Calculations on ordered AuBr₀.₅Cl₀.₅ (I4̄m2) with PBE+D3(BJ) yield a ΔEf of -0.18 eV per atom.